First-principles data

| Formula | Space group | Case | Method | Remark | Result |
|---|---|---|---|---|---|
| Cu | Fm-3m | Al-P pair (Al on Cu's site and P on Cu's site), 108-site supercell, 4.40 Å apart, on lattice sites 4.37 Å apart, sharing 2 host neighbours | PBEsol on rescaled r2SCAN geometries | the same calculation in r2SCAN missed its lab check on indium's pairs in Cu and Ag; may not be converged with the k-mesh | binding energy (positive if they attract) -0.007 eV |
| Al | Fm3̄m | interstitial N paired with Cu substituting for Al, 108-site supercell, 3.38 Å apart, sharing 2 host neighbours, N beside 4 Al | RPBE on rescaled r2SCAN geometries | not checked against measurements; takes r2SCAN's k-mesh correction, which is too large for this functional; may not be converged with the k-mesh | binding energy (positive if they attract) 0.034 eV |
| Bi/1H-WS₂ monolayer with one upper-face S monovacancy (one Bi atom, no substrate) | - | - | rev-vdW-DF2 on r2SCAN+rVV10 geometries | the same calculation in r2SCAN+rVV10 missed its lab check | binding energy (at its deepest site, against the free atom, positive if bound) 2.81 eV; energy relative to the free atom (at the transition state for passing through) 6.44 eV; energy relative to an adatom on the pristine sheet (at its deepest site) -2.48 eV; energy relative to an adatom on the pristine sheet (at the transition state for passing through) 6.76 eV |